At the HSE06 level, RbCuIrBr6 (C2) shows a calculated minimum vertical gap between the valence and conduction bands of 1.45 eV and a calculated energy gap including spin-orbit interaction of 1.32 eV.
According to HSE06, BaBiCoO4 (P-1) has a calculated minimum vertical gap between the valence and conduction bands of 3.64 eV and a calculated energy gap including spin-orbit interaction of 3.61 eV.
At the HSE06 level, TlWOCl4 (C2/m) shows a calculated minimum vertical gap between the valence and conduction bands of 0.75 eV.
At the HSE06 level, K3TlFe2Cl9 (Cm) shows a calculated minimum vertical gap between the valence and conduction bands of 1.95 eV and a calculated energy gap including spin-orbit interaction of 1.54 eV.